Calculated properties

When the reaction SiHCl3* → SiCl3* + H* on Ru/Si-terminated CsCl-type RuSi(110) precovered with 3.1 PF3 per nm² (0.97 nm² cell) is calculated with optB88-vdW//rev-vdW-DF2 (remark: the same calculation in rev-vdW-DF2 missed its lab check on clean surfaces' barriers; the clean surface's value is doubtful), the change in transition-state energy from the clean surface, with both energies relative to the gas is 0.23 eV. When the reaction Rh(C2H4)2(acac)* → Rh(CH3C(O)CHC(CH2)O)(C2H4)2* + H* on Rh(211) precovered with 1.7 acac per nm² (1.78 nm² cell, acac: acetylacetonate) is calculated with RPBE//rev-vdW-DF2 (remark: it binds differently on the clean surface), the change in transition-state energy from the clean surface, with both energies relative to the gas is 2.28 eV. When the reaction RuCp2* → Ru(Cp)* + (Cp)* on Al-terminated RuAl(100) precovered with 16.1 H per nm² (simulation cell of 1.61 nm² in the surface plane) is calculated with r2SCAN+rVV10//rev-vdW-DF2 (remark: the same calculation in rev-vdW-DF2 missed its lab check on clean surfaces' barriers; the saddle is mainly another motion than the bond's breaking; it binds differently on the clean surface; the clean surface's value is doubtful), the change in transition-state energy from the clean surface, with both energies relative to the gas is -1.39 eV. When the reaction CH3CH2I* → CH3CHI* + H* on Ru(0001) precovered with 1.3 PhEt per nm² (1.59 nm² cell, PhEt: ethylbenzene) is calculated with rev-vdW-DF2 (remark: this method missed its lab check on clean surfaces' barriers; the clean surface's cell may differ in width; the clean surface's value is doubtful; further bonds break past the saddle; the top lies below the separated reactants or products), the change in transition-state energy from the clean surface, with both energies relative to the gas is 0.99 eV. When the reaction HCOOH* → CHOH* + O* on Ir(111) precovered with 1.9 hfac per nm² (1.61 nm² cell, hfac: hexafluoroacetylacetonate) is calculated with r2SCAN+rVV10//rev-vdW-DF2 (remark: the same calculation in rev-vdW-DF2 missed its lab check on clean surfaces' barriers; the clean surface's cell may differ in width), the change in transition-state energy from the clean surface, with both energies relative to the gas is -0.10 eV. When chlorine transfer to the surface (SiHCl3* → SiHCl2* + Cl*) on Si-terminated TaSi2(10-12) with an initial Si adatom density of 11.8 nm⁻² (simulation cell of 1.53 nm² in the surface plane) is calculated with rev-vdW-DF2 (remark: this method missed its lab check on clean surfaces' barriers; the clean surface's value is doubtful), the change in transition-state energy from the clean surface, with both energies relative to the gas is 0.02 eV. When the reaction Ni(dmap)2* → Ni(dmap)* + dmap* on Ni/Si-terminated NiSi(111) precovered with 2.6 N(CH3)2 per nm² (1.54 nm² cell, dmap: 1-dimethylamino-2-propoxide) is calculated with rev-vdW-DF2 (remark: this method missed its lab check on clean surfaces' barriers; the layer rearranges into a higher form than its reference, and a lower one may exist; the clean surface was searched harder than the layer), the change in transition-state energy from the clean surface, with both energies relative to the gas is 2.06 eV. When the conversion of surface-bound (CH3)3CNH2 to surface-bound CH3C(CH2)(CH3)NH2 and one H adatom on Mo(110) with acac preadsorbed at an areal density of 2.3 nm⁻² (1.75 nm² cell, acac: acetylacetonate) is calculated with r2SCAN+rVV10//rev-vdW-DF2 (remark: the same calculation in rev-vdW-DF2 missed its lab check on clean surfaces' barriers; the layer has a lower arrangement that the search missed; the clean surface's cell may differ in width), the change in transition-state energy from the clean surface, with both energies relative to the gas is 0.55 eV. We ran r2SCAN+rVV10//rev-vdW-DF2 on Si2Cl6(ads) → 2 SiCl3(ads) on CoSi2(111) (Si-terminated) with a preadsorbed Si coverage of 16.1 nm⁻² (simulation cell of 1.12 nm² in the surface plane) (remark: the same calculation in rev-vdW-DF2 missed its lab check on clean surfaces' barriers; a lower path, on which other bonds change too, may exist; only an estimate, as no saddle converged; the clean surface's value is doubtful) and found that its change in transition-state energy from the clean surface, with both energies relative to the gas is -0.20 eV. When the reaction Si3H8* → SiH3SiHSiH3* + H* on Si-terminated Mo3Si(110) precovered with 17.0 O per nm² (1.35 nm² cell) is calculated with r2SCAN+rVV10//rev-vdW-DF2 (remark: the same calculation in rev-vdW-DF2 missed its lab check on clean surfaces' barriers; the layer has a lower arrangement that the search missed; the saddle has no imaginary mode on a rigid slab; the surface itself rearranges; counts from the reactant's rearranged layer; the top may be too high, as its layer is in a higher form than the reactant's; the search may have missed a lower arrangement of the layer; may include a further rebuilding of the surface; it binds differently on the clean surface), the change in transition-state energy from the clean surface, with both energies relative to the gas is 2.57 eV. We ran rev-vdW-DF2 on the reaction Al(N(CH3)2)2(CH3)* → Al(N(CH3)2)(CH3)* + N(CH3)2* on Al-terminated Al3Ti(110) precovered with 8.6 C per nm² (1.4 nm² cell) (remark: this method missed its lab check on clean surfaces' barriers; the layer has a lower arrangement that the search missed; the surface itself rearranges; counts from the reactant's rearranged layer; may include a further rebuilding of the surface; it binds differently on the clean surface) and found that its change in transition-state energy from the clean surface, with both energies relative to the gas is -2.03 eV. We ran r2SCAN+rVV10//rev-vdW-DF2 on the reaction SiH3N(CH3)2* → N(CH3)2* + SiH3* on Si-terminated tetragonal MoSi2(112) precovered with 8.1 CO per nm² (1.24 nm² cell) (remark: the same calculation in rev-vdW-DF2 missed its lab check on clean surfaces' barriers; the layer has a lower arrangement that the search missed; the surface itself rearranges; counts from the reactant's rearranged layer; the top may be too high, as its layer is in a higher form than the reactant's; may include a further rebuilding of the surface; it binds differently on the clean surface) and found that its change in transition-state energy from the clean surface, with both energies relative to the gas is 2.78 eV.